C₈H₅ClN₄ in #2, 3 GPa
functional: rVV10
remark: doubtful: two programs disagree under rVV10
hole mass (harmonic mean over directions): 1.597 m_e

C₁₂H₁₂S₄ in #14
functional: TASK
hole mass (harmonic mean over directions): 0.925 m_e